crystal; symmetry; system; functional; average distance from Cl to its 2 nearest neighbors [Å]
CsSnIClBr; Pmmm; superlattice, 1/1 stacking; r²SCAN; 2.778